First-principles data

Hf$_2$GeS$_4$Se$_2$ (Cm, No. 8) (-0.5% axial strain in the [010] direction) was studied in LDA, where its volume equals 21.7 Å³ per atom. Within PET-OMat-S (machine-learned potential), Cd$_3$ZnS$_2$Se$_2$ (P3m1, No. 156) is found to have a volume of 26.4 Å³ per atom. Within PBEsol, In$_3$Al$_2$As$_3$Sb$_2$ (R3m, No. 160) is found to have a volume of 28.5 Å³ per atom. BaSWO$_6$ (P3, No. 143) was studied in HSE06, where its volume equals 16.0 Å³ per atom. Zr$_3$NbZn$_2$ (P4/mmm, No. 123) was studied in r2SCAN-L, where its volume equals 19.2 Å³ per atom. Cu$_2$Sn (P$\bar{3}$m1, No. 164) was studied in PBEsol+D3, where its volume equals 14.8 Å³ per atom. ordered Ga$_{0.2}$Al$_{0.8}$P (I$\bar{4}$, No. 82) (-0.5% (110) biaxial strain) was studied in TM, where its volume equals 20.1 Å³ per atom. CaScZn$_4$ (Pmmm, No. 47) (-2% (001) biaxial strain) was studied in r2SCAN+D3(BJ), where its volume equals 17.8 Å³ per atom. ordered Sr$_{0.5}$Ca$_{0.5}$Sb$_2$ (P$\bar{1}$, No. 2) (+0.5% (001) biaxial strain) was studied in PBEsol, where its volume equals 29.0 Å³ per atom. Cu3O (P-31m) (at 3 GPa) was studied in HISS, where its volume equals 10.7 Å³ per atom. Within r2SCAN-L, HfZrO4 (Pmn21) is found to have a volume of 10.0 Å³ per atom. ZnPSe$_3$ (R$\bar{3}$, No. 148) was studied in PBEsol+D3(BJ), where its volume equals 21.4 Å³ per atom.